## monoclinic IGZO (P2/m, no. 10), Hf_{In}–V_{In}, Ga and Zn ordered in rows, charge -1, spin 1/2, on the In site with 6 O at a mean 2.19 Å and the In site with 6 O at a mean 2.19 Å, about C1 symmetry, nucleus: In with 6 O at 2.10 to 2.26 Å, 2.23 Å from the atom with the most spin
DD-PBE0 on HSE06 geometries results
remark: the isotropic part lacks core polarization
¹¹⁵In isotropic hyperfine constant: -77.0 MHz
¹¹⁵In anisotropic HF coupling A_aniso (A∥ = A_iso + 2A_aniso): -2.13 MHz

## bixbyite indium sesquioxide (Ia-3, no. 206), Y_{In} defect, charge +1, spin 1/2, on the In site with 6 O at a mean 2.19 Å, about C2 symmetry, nucleus: In with 6 O at 2.12 to 2.23 Å, 4.96 Å from the atom with the most spin, mean of 2 alike
DD-PBE0 on HSE06 geometries results
remark: the isotropic part lacks core polarization
¹¹⁵In isotropic hyperfine constant: -14.7 MHz
¹¹⁵In anisotropic HF coupling A_aniso (A∥ = A_iso + 2A_aniso): 0.51 MHz